spin-polarised G0W0@r2SCAN (with r2SCAN+U's spin-orbit coupling added) run on rhombohedral Ni5Pd3O12 (R3), start: r²SCAN finished: fundamental gap from one-shot GW on top of r2SCAN with SOC included = 1.57 eV, conduction band edge spin splitting (r2SCAN+G0W0 with SOC) = 0.08 eV, energy of the lowest unoccupied d level above the conduction band minimum (G0W0 on r2SCAN, with SOC) = 0.00 eV